DFT results

crystal; system; theory; remark; result
N2H4* → 2 NH2* on O-precovered Ru(10-15) (8.9 O/nm²); in-plane cell area 1.35 nm²; rev-vdW-DF2; "this method missed its lab check on clean surfaces' barriers; the layer rearranges into a higher form than its reference, and a lower one may exist; the search may have missed a lower arrangement of the layer"; "forward activation barrier from the adsorbed reactant 0.92 eV; ETS − E(separately adsorbed products) 2.17 eV; coverage-induced shift of the transition-state energy from its clean-surface value, both relative to the gas phase 0.48 eV"
splitting of surface-bound AlCl3 into surface-bound AlCl2 and Cl on the Al/Ni-terminated (110) face of NiAl already carrying 3.2 PF3 adsorbates per square nanometer; in-plane cell area 0.94 nm²; optB88-vdW//rev-vdW-DF2; the same calculation in rev-vdW-DF2 missed its lab check on clean surfaces' barriers; "forward activation barrier from the adsorbed reactant 0.31 eV; energy of the activated complex relative to the reactant in the gas phase -1.10 eV; coverage-induced shift of the transition-state energy from its clean-surface value, both relative to the gas phase 0.23 eV"
reaction Si2H6* → 2 SiH3* on Rh(111) precovered with 2.5 Me-amd per nm²; 1.57 nm² cell, Me-amd: N,N'-dimethylacetamidinate; optB88-vdW//rev-vdW-DF2; "the same calculation in rev-vdW-DF2 missed its lab check on clean surfaces' barriers; it may split as it lands; the path may rise further; only an estimate, as no saddle converged; further bonds break past the saddle"; forward activation barrier from the adsorbed reactant 0.03 eV
formation of cyclo[CH2CHCHCHCHCH]* and H* from 1,3-cyclohexadiene adsorbed on Ir(100); chd: 1,3-cyclohexadiene; rev-vdW-DF2; this method missed its lab check; "forward activation barrier from the adsorbed reactant 0.12 eV; energy of the activated complex relative to the reactant in the gas phase -2.86 eV"
hydrogen transfer from adsorbed HCN to the Si-terminated HfSi(210) surface (b < c < a setting) to form adsorbed CN; -; r²SCAN+rVV10//rev-vdW-DF2; the same calculation in rev-vdW-DF2 missed its lab check; "forward activation barrier from the adsorbed reactant 0.94 eV; energy of the activated complex relative to the reactant in the gas phase -1.00 eV"
the reaction (CH3)3CNH2* → CH3C(CH2)(CH3)NH2* + H* on Mo(110) precovered with 1.7 C6H6 per nm²; 1.75 nm² cell; optB88-vdW//rev-vdW-DF2; the same calculation in rev-vdW-DF2 missed its lab check on clean surfaces' barriers; forward activation barrier from the adsorbed reactant 0.70 eV
CHCNH2* → CHCNH* + H*, Al/Cu-terminated θ-CuAl2(101); -; RPBE//rev-vdW-DF2; the surface itself rearranges; "forward activation barrier from the adsorbed reactant 1.58 eV; energy of the activated complex relative to the reactant in the gas phase -0.25 eV"
the reaction ScCp2Cl* → Sc(cyclo[CCHCHCHCH])CpCl* + H* on Al/Sc-terminated Al3Sc(111) precovered with 15.3 Al per nm²; 2.03 nm² cell; rev-vdW-DF2; "this method missed its lab check on clean surfaces' barriers; the surface itself rearranges; the layer rearranges into a higher form than its reference, and a lower one may exist"; forward activation barrier from the adsorbed reactant 1.41 eV
elementary step Al(CH3CH(CH2)CH3)3Br(ads) → Al(CH3CH(CH2)CH3)2Br(ads) + CH3CH(CH2)CH3(ads) on ZrAl3(110) (D0₂₃ structure, Al termination); -; rev-vdW-DF2; "this method missed its lab check; only an estimate, as no saddle converged"; forward activation barrier from the adsorbed reactant 0.30 eV
elementary step *CH3CH2CH2CH3 → *CH3CH2CH2CH2 + *H on the Si/Ti-terminated (131) facet of TiSi2 (C54 structure, a < b < c); -; r²SCAN+rVV10//rev-vdW-DF2; "the same calculation in rev-vdW-DF2 missed its lab check; the barrier may be too low, as DFT didn't follow the whole path"; "forward activation barrier from the adsorbed reactant 0.90 eV; energy of the activated complex relative to the reactant in the gas phase 0.05 eV"
Cl transfer to the surface (SiH3Cl* → SiH3* + Cl*) on the Si-terminated CoSi2(111) slab with a preadsorbed Co layer of 5.4 atoms nm⁻²; in-plane cell area 1.12 nm²; r²SCAN+rVV10//rev-vdW-DF2; "the same calculation in rev-vdW-DF2 missed its lab check on clean surfaces' barriers; may include the slab's own magnetism; an adsorbed state may be short-lived; it may split as it lands; the barrier may be too low, as DFT didn't follow the whole path"; forward activation barrier from the adsorbed reactant 0.43 eV
reaction Ni(iPr-amd)* → Ni(CH3CH(CH2)NC(CH3)NCH(CH3)CH3)* + H* on Ni/Si-terminated NiSi(010) (axes b < a < c); iPr-amd: N,N'-diisopropylacetamidinate; r²SCAN+rVV10//rev-vdW-DF2; "the same calculation in rev-vdW-DF2 missed its lab check; the barrier may be too low, as DFT didn't follow the whole path"; forward activation barrier from the adsorbed reactant 1.24 eV
dissociation of adsorbed TiF3 into adsorbed TiF2 and F on the Si/Ti-terminated Ti5Si3(0001) surface; -; RPBE//rev-vdW-DF2; the program warned about an electronic state; forward activation barrier from the adsorbed reactant 0.52 eV
elementary step cyclo[C(CH2CH2)CHCHCHCH]* → cyclo[C(CHCH2)CHCHCHCH]* + H* on the Al/Ru-terminated RuAl(110) surface; -; optB88-vdW//rev-vdW-DF2; the same calculation in rev-vdW-DF2 missed its lab check; forward activation barrier from the adsorbed reactant 0.32 eV
rearrangement of Hf(NH2)I3* into Hf(HI)(NH)I2* on the Hf/N termination of HfN(100); -; rev-vdW-DF2; this method missed its lab check; forward activation barrier from the adsorbed reactant 2.85 eV
reaction I2* → 2 I* on Si-terminated MnP-type RhSi(011) (axes b < a < c) precovered with 8.8 Cl per nm²; in-plane cell area 1.58 nm²; r²SCAN+rVV10//rev-vdW-DF2; "the same calculation in rev-vdW-DF2 missed its lab check on clean surfaces' barriers; the saddle has no imaginary mode on a rigid slab"; "forward activation barrier from the adsorbed reactant 0.57 eV; ETS − E(separately adsorbed products) 2.03 eV"
the reaction SiH2I2* → SiH2I* + I* on Si-terminated NbSi2(10-12) precovered with 3.9 N(CH3)2 per nm²; 1.53 nm² cell; rev-vdW-DF2; "this method missed its lab check on clean surfaces' barriers; an adsorbed state may be short-lived; it may split as it lands; the layer rearranges into a higher form than its reference, and a lower one may exist; only an estimate, as no saddle converged"; forward activation barrier from the adsorbed reactant 0.74 eV